Simulation summary

We ran PBE on orthorhombic CuNiCo in No. 44 (remark: doubtful: it includes the strain energy of another functional's geometry) and found that its heat of formation is 0.11 eV per atom.

We ran SevenNet-0 (machine-learned potential) on orthorhombic ZrHfSrBaO6 in No. 47 and found that its heat of formation is -3.33 eV per atom.

We ran PBE on tetragonal HfZr2CN2 in No. 139 (remark: doubtful: it includes the strain energy of another functional's geometry) and found that its heat of formation is -1.67 eV per atom.

When cubic Co3Fe in No. 221 is calculated with WC, the heat of formation is 0.02 eV per atom.

We ran PET-OMAD-S (machine-learned potential) on LaScSb in I4/mmm and found that its heat of formation is -0.88 eV per atom.

When LaLuIn2O6 in R32 is calculated with PBEsol, the heat of formation is -2.46 eV per atom.

When GaBNP in Pmm2 is calculated with rev-vdW-DF2, the heat of formation is 0.44 eV per atom.

We ran PBE on cubic V6SiAs in No. 200 and found that its heat of formation is -0.46 eV per atom.

We ran PBE on SnSi3O8 in C2/m and found that its heat of formation is -2.22 eV per atom.

When cubic CsNaGeF6 in No. 216 is calculated with PBE, the heat of formation is -2.68 eV per atom.

We ran r²SCAN on trigonal Zn3Pb3S5Te in No. 156 and found that its heat of formation is -0.57 eV per atom.

We ran PBE on tetragonal NiPt2Fe9 in No. 123 and found that its heat of formation is -0.04 eV per atom.

When orthorhombic Mo3WNbTa3 in No. 35 is calculated with PET-OMAD-S (machine-learned potential), the heat of formation is -0.07 eV per atom.

We ran PBEsol on cubic Zr2Sc2O7 in No. 227 and found that its heat of formation is -3.32 eV per atom.

We ran PET-MAD-S 1.6 (machine-learned potential) on trigonal MgCdS2 in No. 156 and found that its heat of formation is -1.25 eV per atom.

We ran PET-OMat-S (machine-learned potential) on rhombohedral Sn5SSe4 in No. 166 and found that its heat of formation is -0.44 eV per atom.

When orthorhombic PtPdSi2 in No. 31 is calculated with MACE-MPA-0 (machine-learned potential), the heat of formation is -0.63 eV per atom.

When FeSi (cubic, P213) is measured, the formation enthalpy is -80.4 kJ/mol. When hexagonal iron monosilicide in No. 194 is calculated with MACE-MPA-0 (machine-learned potential), the heat of formation is 0.22 eV per atom.

When hexagonal K4GeCS6 in No. 189 is calculated with RPBE, the heat of formation is -0.79 eV per atom.

When NbMn in R-3m is calculated with revPBE (remark: doubtful: it includes the strain energy of another functional's geometry), the heat of formation is 0.29 eV per atom.

We ran MACE-MPA-0 (machine-learned potential) on monoclinic MoZrS4 in No. 10 (remark: doubtful: it includes the strain energy of another functional's geometry) and found that its heat of formation is -0.99 eV per atom.

When Nb2TaMoP4 in P-6m2 is calculated with r2SCAN+rVV10 (remark: doubtful: it includes the strain energy of another functional's geometry), the heat of formation is -0.96 eV per atom.

We ran r²SCAN on orthorhombic CrNO4 in No. 63 and found that its heat of formation is -0.86 eV per atom.

We ran r²SCAN on hexagonal NbTaP2 in No. 187 and found that its heat of formation is -1.06 eV per atom.

When orthorhombic NbCrSe4 in No. 65 is calculated with LDA, the heat of formation is -0.47 eV per atom.

We ran PBE+D3 on orthorhombic Al3PAs2 in No. 44 and found that its heat of formation is -0.55 eV per atom.

When tetragonal Nb2Ta2C3 in No. 139 is calculated with PET-OMat-S (machine-learned potential), the heat of formation is -0.61 eV per atom.

We ran PBE on tetragonal Zn4GeSiO8 in No. 82 (remark: doubtful: it includes the strain energy of another functional's geometry) and found that its heat of formation is -1.76 eV per atom.

When monoclinic NiCu2NaF7 in No. 15 is calculated with PBE+U, the heat of formation is -2.17 eV per atom.

We ran PBEsol on tetragonal Bi2MnCa in No. 129 (remark: not the ground state) and found that its heat of formation is -0.22 eV per atom.

When Ba2AuGaCl8 in P4mm is calculated with PBE+D3(BJ), the heat of formation is -1.59 eV per atom.

We ran r²SCAN on tetragonal Co6TiMgC2 in No. 123 and found that its heat of formation is -0.06 eV per atom.